According to optB88-vdW//rev-vdW-DF2, the reaction cyclo[C(CH3)CH2CH2CHCHCH]* → cyclo[C(CH3)CH2CHCHCHCH]* + H* on Mo(110) (remark: the same calculation in rev-vdW-DF2 missed its lab check) has a forward activation barrier from the adsorbed reactant of 0.25 eV and an apparent activation energy relative to the gas-phase reactant of -2.17 eV.
At the rev-vdW-DF2 level, the elementary step CCHCHCHC* + * → CHCHC* + CHC* on Ru(0001) (remark: this method missed its lab check) shows a forward activation barrier from the adsorbed reactant of 1.70 eV.